| Crystal | Symmetry | Theory | ΔEf [eV per atom] |
|---|---|---|---|
| orthorhombic Zr₃Ni₄Ge₂Si₂ | Immm, orthorhombic | HSE06 hybrid DFT | -0.90 |